Computed values

## AgHoTe2 (100) surface in #113, 3.5 Å slab
DFT (r2SCAN) results
γ_surf: 0.5 J/m^2

## BGa2P3 (11-20) surface in #156, 7.3 Å slab
DFT (r2SCAN) results
γ_surf: 0.7 J/m^2

## Mg3Pd2In in P4/mmm, (110) surface, 6.6 Å film
DFT (r2SCAN) results
γ_surf: 1.0 J/m^2

## HfN4Ti2Zr (11-20) surface in #166, 4.7 Å slab
DFT (r2SCAN) results
γ_surf: 3.0 J/m^2

## Ge2NiTi (100) surface in #129, 5.5 Å slab
HSE03 results
remark: doubtful: it includes the strain energy of another functional's geometry
γ_surf: 1.8 J/m^2

## Ra2PbTeO6 in Fm-3m, (110) surface, 9.2 Å film
DFT-PBEsol results
γ_surf: 0.7 J/m^2

## Rh3Ti (10-11) surface in #194, 9.5 Å slab
hybrid DFT (HSE06) results
remark: doubtful: it includes the strain energy of another functional's geometry
γ_surf: 2.6 J/m^2

## Al4Ge2RhY (11-20) surface in #166, 8.2 Å slab
HSEsol results
remark: doubtful: it includes the strain energy of another functional's geometry
γ_surf: 1.4 J/m^2

## CuSTeY (010) surface in #14, 7.4 Å slab
DFT-PBEsol results
γ_surf: 0.9 J/m^2

## C4Ta3Ti (11-20) surface in #166, 7.8 Å slab
DFT (r2SCAN) results
γ_surf: 3.6 J/m^2

## PbCdSn2Te4 in C2/m, (010) surface, 6.6 Å film
DFT (r2SCAN) results
γ_surf: 0.4 J/m^2

## Ti6Pb2O in P-3m1, (10-10) surface, 15.4 Å film
hybrid DFT (HSE06) results
remark: doubtful: it includes the strain energy of another functional's geometry
γ_surf: 1.4 J/m^2

## VW (001) surface in #74, 17.4 Å slab
DFT-PBEsol results
γ_surf: 3.2 J/m^2

## ScTi2Co3 in P4/mmm, (101) surface, 11.3 Å film
DFT-PBEsol results
γ_surf: 2.4 J/m^2

## CoCu4Ni (11-20) surface in #156, 6.2 Å slab
EAM (force field) results
γ_surf: 1.9 J/m^2

## SrO (strontium oxide) in #194, (10-11)-oriented surface, 9.0 Å slab
hybrid DFT (HSE06) results
γ_surf: 1.0 J/m^2

## Fe6Ga (0001) surface in #166, 17.1 Å slab
HISS results
remark: doubtful: it includes the strain energy of another functional's geometry
γ_surf: 2.3 J/m^2

## Lu2Pt (010) surface in #62, 9.2 Å slab
DFT (r2SCAN) results
γ_surf: 1.3 J/m^2

## BPt2Rh4Sc2 (101) surface in #139, 9.2 Å slab
DFT (r2SCAN) results
γ_surf: 2.2 J/m^2

## PSc3Te (010) surface in #11, 7.8 Å slab
r2SCAN+SOC results
remark: doubtful: it includes the strain energy of another functional's geometry
γ_surf: 1.3 J/m^2

## Ag3La5 (110) surface in #123, 5.3 Å slab
hybrid DFT (HSE06) results
remark: doubtful: it includes the strain energy of another functional's geometry
γ_surf: 0.7 J/m^2

## Bi2Hg (11-20) surface in #164, 9.0 Å slab
PET-MAD-S 1.6 (machine-learned potential) results
γ_surf: 0.3 J/m^2

## IrRhAl4 in C2/m, (010) surface, 7.1 Å film
vdW-DF3-opt2 results
remark: doubtful: it includes the strain energy of another functional's geometry
γ_surf: 2.3 J/m^2

## AuCo2Hf2 (100) surface in #127, 3.5 Å slab
DFT-PBEsol results
γ_surf: 2.1 J/m^2